Computed values

* GaAl4 in P-3m1: G0W0@r2SCAN τe at 2 eV (G₀W₀) 13.9 fs, mean free path for inelastic scattering of 2 eV electrons at the G0W0 level 17.2 nm, mean free path for inelastic scattering of 5 eV electrons at the G0W0 level 3.7 nm, G0W0 hole lifetime at 2 eV 10.9 fs, inelastic mean free path (IMFP) of 2 eV holes from G₀W₀ 13.3 nm
* alpha-Ta5Si3 in I4/mcm, start: r²SCAN: G0W0@r2SCAN τe at 2 eV (G₀W₀) 10.1 fs, mean free path for inelastic scattering of 2 eV electrons at the G0W0 level 2.9 nm, G0W0 hole lifetime at 2 eV 15.1 fs, inelastic mean free path (IMFP) of 2 eV holes from G₀W₀ 2.8 nm, mean free path for inelastic scattering of 5 eV electrons at the G0W0 level 0.7 nm
* Bi2Te3-type In2Te3: G0W0@r2SCAN τe at 2 eV (G₀W₀) 6.3 fs, mean free path for inelastic scattering of 2 eV electrons at the G0W0 level 3.6 nm, mean free path for inelastic scattering of 5 eV electrons at the G0W0 level 2.3 nm, G0W0 hole lifetime at 2 eV 4.1 fs, inelastic mean free path (IMFP) of 2 eV holes from G₀W₀ 2.9 nm
* MgHfZr in I4mm: G0W0@r2SCAN τe at 2 eV (G₀W₀) 5.3 fs, mean free path for inelastic scattering of 2 eV electrons at the G0W0 level 1.9 nm, mean free path for inelastic scattering of 5 eV electrons at the G0W0 level 0.5 nm, G0W0 hole lifetime at 2 eV 3.5 fs, inelastic mean free path (IMFP) of 2 eV holes from G₀W₀ 1.2 nm
* Li3Cu12Si4 in I-43d, start: r²SCAN: G0W0@r2SCAN τe at 2 eV (G₀W₀) 14.8 fs, mean free path for inelastic scattering of 2 eV electrons at the G0W0 level 5.9 nm, G0W0 hole lifetime at 2 eV 12.8 fs, inelastic mean free path (IMFP) of 2 eV holes from G₀W₀ 1.9 nm, mean free path for inelastic scattering of 5 eV electrons at the G0W0 level 1.8 nm
* Cu3Ge in P6_3/mmc: G0W0@r2SCAN τe at 2 eV (G₀W₀) 16.6 fs, mean free path for inelastic scattering of 2 eV electrons at the G0W0 level 15.0 nm, mean free path for inelastic scattering of 5 eV electrons at the G0W0 level 3.7 nm, G0W0 hole lifetime at 2 eV 17.8 fs, inelastic mean free path (IMFP) of 2 eV holes from G₀W₀ 4.7 nm
* Ta2CN in P6_3/mmc: G0W0@r2SCAN τe at 2 eV (G₀W₀) 12.8 fs, mean free path for inelastic scattering of 2 eV electrons at the G0W0 level 5.7 nm, mean free path for inelastic scattering of 5 eV electrons at the G0W0 level 0.9 nm, G0W0 hole lifetime at 2 eV 4.6 fs, inelastic mean free path (IMFP) of 2 eV holes from G₀W₀ 1.9 nm
* CdTe3 in Im-3m, start: r²SCAN: G0W0@r2SCAN τe at 2 eV (G₀W₀) 6.1 fs, mean free path for inelastic scattering of 2 eV electrons at the G0W0 level 6.2 nm, mean free path for inelastic scattering of 5 eV electrons at the G0W0 level 3.0 nm
* Sb2Te in P-3m1: G0W0@r2SCAN τe at 2 eV (G₀W₀) 12.1 fs, mean free path for inelastic scattering of 2 eV electrons at the G0W0 level 14.3 nm, mean free path for inelastic scattering of 5 eV electrons at the G0W0 level 2.2 nm, G0W0 hole lifetime at 2 eV 7.8 fs, inelastic mean free path (IMFP) of 2 eV holes from G₀W₀ 9.3 nm
* 1T-ZrTe2 in P-3m1: G0W0@r2SCAN τe at 2 eV (G₀W₀) 3.4 fs, mean free path for inelastic scattering of 2 eV electrons at the G0W0 level 0.8 nm, mean free path for inelastic scattering of 5 eV electrons at the G0W0 level 1.3 nm, G0W0 hole lifetime at 2 eV 6.1 fs, inelastic mean free path (IMFP) of 2 eV holes from G₀W₀ 2.6 nm
* Sn2AsTe in R-3m: G0W0@r2SCAN τe at 2 eV (G₀W₀) 15.6 fs, mean free path for inelastic scattering of 2 eV electrons at the G0W0 level 17.9 nm, mean free path for inelastic scattering of 5 eV electrons at the G0W0 level 2.5 nm, G0W0 hole lifetime at 2 eV 7.8 fs, inelastic mean free path (IMFP) of 2 eV holes from G₀W₀ 7.2 nm
* WRuB4 in P-6m2: G0W0@r2SCAN τe at 2 eV (G₀W₀) 6.6 fs, mean free path for inelastic scattering of 2 eV electrons at the G0W0 level 3.3 nm, mean free path for inelastic scattering of 5 eV electrons at the G0W0 level 1.2 nm, G0W0 hole lifetime at 2 eV 7.3 fs, inelastic mean free path (IMFP) of 2 eV holes from G₀W₀ 2.5 nm
* Zn3GaAl4 in R-3m: G0W0@r2SCAN τe at 2 eV (G₀W₀) 13.6 fs, mean free path for inelastic scattering of 2 eV electrons at the G0W0 level 18.2 nm, mean free path for inelastic scattering of 5 eV electrons at the G0W0 level 4.2 nm, G0W0 hole lifetime at 2 eV 13.0 fs, inelastic mean free path (IMFP) of 2 eV holes from G₀W₀ 16.9 nm
* Sn4Sb3 in R-3m, start: r²SCAN: G0W0@r2SCAN τe at 2 eV (G₀W₀) 10.7 fs, mean free path for inelastic scattering of 2 eV electrons at the G0W0 level 14.8 nm, G0W0 hole lifetime at 2 eV 8.1 fs, inelastic mean free path (IMFP) of 2 eV holes from G₀W₀ 7.4 nm, mean free path for inelastic scattering of 5 eV electrons at the G0W0 level 2.8 nm
* PbP in Pmma: G0W0@r2SCAN τe at 2 eV (G₀W₀) 13.1 fs, mean free path for inelastic scattering of 2 eV electrons at the G0W0 level 9.4 nm, mean free path for inelastic scattering of 5 eV electrons at the G0W0 level 1.6 nm, G0W0 hole lifetime at 2 eV 9.0 fs, inelastic mean free path (IMFP) of 2 eV holes from G₀W₀ 5.0 nm
* Sc3SbTe2 in Immm: G0W0@r2SCAN τe at 2 eV (G₀W₀) 1.5 fs, mean free path for inelastic scattering of 2 eV electrons at the G0W0 level 0.5 nm, mean free path for inelastic scattering of 5 eV electrons at the G0W0 level 0.8 nm, G0W0 hole lifetime at 2 eV 11.7 fs, inelastic mean free path (IMFP) of 2 eV holes from G₀W₀ 5.0 nm
* Hf5Te4 in I4/m: G0W0@r2SCAN τe at 2 eV (G₀W₀) 6.5 fs, mean free path for inelastic scattering of 2 eV electrons at the G0W0 level 2.1 nm, mean free path for inelastic scattering of 5 eV electrons at the G0W0 level 0.5 nm, G0W0 hole lifetime at 2 eV 4.3 fs, inelastic mean free path (IMFP) of 2 eV holes from G₀W₀ 1.1 nm
* Sc3SeS3 in Cc: G0W0@r2SCAN τe at 2 eV (G₀W₀) 1.7 fs, mean free path for inelastic scattering of 2 eV electrons at the G0W0 level 0.2 nm, mean free path for inelastic scattering of 5 eV electrons at the G0W0 level 0.8 nm, G0W0 hole lifetime at 2 eV 20.1 fs, inelastic mean free path (IMFP) of 2 eV holes from G₀W₀ 4.1 nm
* AgCd3 in I4/mmm: G0W0@r2SCAN τe at 2 eV (G₀W₀) 12.5 fs, mean free path for inelastic scattering of 2 eV electrons at the G0W0 level 22.5 nm, mean free path for inelastic scattering of 5 eV electrons at the G0W0 level 5.3 nm, G0W0 hole lifetime at 2 eV 10.8 fs, inelastic mean free path (IMFP) of 2 eV holes from G₀W₀ 14.5 nm
* PtZn4 in P2_13: G0W0@r2SCAN τe at 2 eV (G₀W₀) 15.0 fs, mean free path for inelastic scattering of 2 eV electrons at the G0W0 level 9.1 nm, mean free path for inelastic scattering of 5 eV electrons at the G0W0 level 2.4 nm, G0W0 hole lifetime at 2 eV 10.6 fs, inelastic mean free path (IMFP) of 2 eV holes from G₀W₀ 4.0 nm
* TaP in P-6m2: G0W0@r2SCAN τe at 2 eV (G₀W₀) 10.6 fs, mean free path for inelastic scattering of 2 eV electrons at the G0W0 level 7.6 nm, mean free path for inelastic scattering of 5 eV electrons at the G0W0 level 1.5 nm, G0W0 hole lifetime at 2 eV 10.8 fs, inelastic mean free path (IMFP) of 2 eV holes from G₀W₀ 4.2 nm
* CaAu2Ga8 in I4/mmm, start: r²SCAN: G0W0@r2SCAN τe at 2 eV (G₀W₀) 14.7 fs, mean free path for inelastic scattering of 2 eV electrons at the G0W0 level 8.5 nm, G0W0 hole lifetime at 2 eV 10.8 fs, inelastic mean free path (IMFP) of 2 eV holes from G₀W₀ 8.2 nm, mean free path for inelastic scattering of 5 eV electrons at the G0W0 level 1.5 nm
* CuPdTe in Pnma, start: r²SCAN: G0W0@r2SCAN τe at 2 eV (G₀W₀) 10.9 fs, mean free path for inelastic scattering of 2 eV electrons at the G0W0 level 6.3 nm, G0W0 hole lifetime at 2 eV 5.1 fs, inelastic mean free path (IMFP) of 2 eV holes from G₀W₀ 0.5 nm, mean free path for inelastic scattering of 5 eV electrons at the G0W0 level 1.3 nm
* Au2HgZn2 in I4/mmm: G0W0@r2SCAN τe at 2 eV (G₀W₀) 16.4 fs, mean free path for inelastic scattering of 2 eV electrons at the G0W0 level 19.2 nm, mean free path for inelastic scattering of 5 eV electrons at the G0W0 level 4.7 nm, G0W0 hole lifetime at 2 eV 14.8 fs, inelastic mean free path (IMFP) of 2 eV holes from G₀W₀ 15.3 nm